Calculated properties

r2SCAN+rVV10 predicts that the reaction O-SnMe3* + NH3 → O-SnMe2(NH2)* + CH4 (co-reactant's ligand exchange; following O-H* + SnMe4 → O-SnMe3* + CH4; the grafted Sn is bonded to one O of the surface) on α-cristobalite SiO2(101) with 4.9 single silanols per nm² (1.63 nm² cell) has a length of the new tin–nitrogen bond in the reaction product of 2.06 Å and a length of the new hydrogen–oxygen bond in the reaction product of 1.01 Å.